First-principles data

ωB97X-D3(BJ) run on the transition state of the gas-phase silylation MoO2Br2 + Si2Cl6 → MoO2(SiCl3)Br + SiBrCl3, singlet path finished: forming Si–Br bond length = 2.50 Å, Mayer bond order of the forming Si-Br bond = 0.62
ωB97X-D3(BJ) run on pre-reactive complex for gas-phase ligand exchange between SiBr4 and AlI3 to form SiBr3I and AlBrI2, singlet spin state finished: scissile Si–Br bond distance = 2.24 Å, Mayer bond order for the silicon–bromine bond that undergoes cleavage in the reaction = 1.03, scissile Al–I bond distance = 2.45 Å, Mayer bond order for the aluminum–iodine bond that undergoes cleavage in the reaction = 1.20, Si–I distance (bond formed in the reaction) = 4.16 Å, MBO of the Si–I bond that forms in the reaction = 0.02